r2SCAN meta-GGA gives a neutral Ni vacancy defect in Sc2NiAl [Pmm2] (calculated in a cell of 32 atoms) a largest atomic shift in the host crystal of 0.476 Å.
PET-OMat-S (machine-learned potential) predicts that a (100)-oriented surface of SrRuIrGa2 [I-4m2] (10.6-Å-thick slab) has a surface energy γ of 1.30 J m⁻².
HSE06 hybrid DFT predicts that TaNbV2O10 [P1] has a calculated maximum bandgap in the neighbourhood of the Fermi energy of 3.339 eV and a calculated E_gap (HOMO-LUMO) of 3.339 eV.
HSE06 hybrid DFT predicts that KCr4O8 [I4/m] has an electronic density of states near the Fermi level (within about 0.4 eV) of 0.147 states/eV per atom, a spin polarization near the Fermi level of 100 % and a maximum atom-resolved spin moment of 2.115 Bohr magnetons.